Computed values

Compound & Space group & Case & Method & Remark & Site energy (0.9 Å from the fault's middle towards the cation face, in hexagonal stacking) [eV] & Site energy (1.6 Å from the fault's middle towards the anion face, in cubic stacking) [eV] & Site energy (4.1 Å from the fault's middle towards the anion face, in cubic stacking) [eV] \\
\hline
SiC (silicon carbide) & P6$_{3}$mc & one P atom in place of C at a (4,4) stacking fault (quadruple Shockley type) on the (0001) plane, 4H polytype, Zhdanov notation read towards the Si face, charge state +1, referenced to its bulk cubic site on the lower-energy side of the polar fault & PBEsol on rescaled r²SCAN geometries (VASP) & not checked against measurements; uncertain by about 0.01 eV from the potential step across the fault & 0.147 & 0.160 & 0.104 \\